DFT results

At the evGW0 from r²SCAN level, rhombohedral MgAl2Se2S2 (R-3m) shows an Eg^dir (evGW₀) of 4.29 eV.

At the DFT (r2SCAN) level, cubic Sc6Al2N (Fm-3m) (remark: the magnetic order is undecided) shows a maximum local moment m_max of 0.06 Bohr magnetons, a saturation magnetic polarisation Js of 0.06 T, an absolute value of the spin polarization at EF of 2 % and a lowest energy among non-FM spin configurations, referenced to FM of 1 meV per magnetic atom.